| Compound | Symmetry | System | Functional | Result |
|---|---|---|---|---|
| intermetallic Nb₈AlCr₃Mo₄ | Pm3̄m | - | DFT-LDA | DOS near EF (about ±0.4 eV) 0.940 states/eV per atom |
| gold cobalt oxide AuCoO₂ | P6₃/mmc | -0.75% uniaxial strain along [0001] | HSE06 hybrid DFT | lattice parameter a 2.897 angstrom; mass density 10.99 g/cm^3; mean nearest-neighbor separation 1.951 angstrom; avg. transverse strain εT 0.221 % |
| O₈P₂PbZr | C2/m | - | DFT (PBEsol) | mean atomic volume 14.2 Å^3/atom |
| intermetallic ZrHf₂Al₄ | I4/mmm | - | AM05 | 589 nm reflectivity 50.61 %; index of refraction at 589 nm 3.391; k (589 nm) 2.860; index of refraction at 193 nm 1.449; k (193 nm) 2.648 |
| intermetallic La₃Zn₂Ga₄ | C2/m | - | DFT (PBEsol) | DOS near EF (about ±0.2 eV) 0.653 states/eV per atom |
| Cr3Ge | Fm-3m | +0.5% biaxial strain in the (111) plane | r2SCAN meta-GGA | DOS near EF (about ±0.2 eV) 0.624 states/eV per atom; mean carrier speed at the Fermi energy 2.407 10⁵ m/s; spin polarisation near the Fermi level -96.14 %; highest spin magnetic moment among all atomic sites 2.882 Bohr magnetons; orbital part of the moment on the most strongly magnetic element -0.003 Bohr magnetons; strain energy Es 0.437 meV/atom |
| Sc5IrIn4 | P4/mmm | +0.5% biaxial strain in the (001) plane | WC | DOS near EF (about ±0.2 eV) 0.827 states/eV per atom |
| Hf9Co11 | I4/m | - | DFT (PBEsol) | E_f -0.36 eV atom⁻¹ |